We ran DFT-r2SCAN on intermetallic MgTaNiIr in F-43m, no. 216 and found that its bulk modulus is 200 GPa. We ran r²SCAN+U on silver copper fluoride (Ag₂Cu₂F₇) in C2/m, no. 12 and found that its computed band gap is 0.00 eV. When magnesium nickel ruthenium germanide (Mg₂NiRuGe₂) in Ibam, no. 72 is calculated with DFT-r2SCAN, the unscreened plasma energy of free electrons is 3.24 eV, the least unscreened plasma energy over polarisations is 2.58 eV, the lowest plasmon is 17.35 eV, the plasmonic quality −ε1/ε2 at 633 nm is 0.05, the sunlight absorbed by an opaque piece is 48 % and the daylight through a 10 nm film is 34 %. When rubidium strontium zinc fluoride (RbSrZnF₆) in Imma, no. 74 is calculated with r²SCAN shifted to the HSE06 gap, the computed onset above band gap is 0.07 eV, the onset of direct absorption at 10 per μm is 2.37 eV, the direct absorption at 589 nm is 4.4 per μm and the efficiency of an ideal solar cell 0.5 μm thick by direct absorption is 22.1 %.